Simulation summary

NaYCl₄ [#2] by r2SCAN+rVV10 => density 2.88 g/cm³, energy above competing phases -1 meV/atom, cohesive energy 4.31 eV/atom
CrTiSbO₆ [#102] by r2SCAN+U => density 5.47 g/cm³, energy above competing phases 2 meV/atom